Calculated properties

At the hybrid DFT (HSE06) level, P on Si's site next to a vacancy of C in 4H-SiC (P63mc) (4H polytype, charge 0, spin 1/2, on the quasi-cubic site of C and the quasi-cubic site of Si, about Cs symmetry, nucleus: C with 1 P at 1.86 Å and 3 Si at 1.89 to 1.91 Å, 4.78 Å from the atom with the most spin) shows an isotropic ¹³C hyperfine coupling constant of 9.65 MHz, a dipolar ¹³C hyperfine coupling constant T (A∥ = a_iso + 2T) of 1.85 MHz, a N↑ − N↓ in the atom's Voronoi cell of 0.018 electrons, a s contribution to the site's PAW-sphere spin magnetisation of 0.002 electrons and a p-orbital spin population in the atom's PAW sphere of 0.009 electrons. According to PBEsol on HSE06 geometries, fluorine at a substitutional site in cubic carbon (Fd-3m, #227) (charge -2, spin 1/2, about Cs symmetry, nucleus: C with 4 C at 1.53 to 1.55 Å, 2.33 Å from the atom with the most spin, mean of 2 alike) has an isotropic ¹³C hyperfine coupling constant of 24.9 MHz, a dipolar ¹³C hyperfine coupling constant T (A∥ = a_iso + 2T) of 2.34 MHz and a N↑ − N↓ in the atom's Voronoi cell of 0.021 electrons.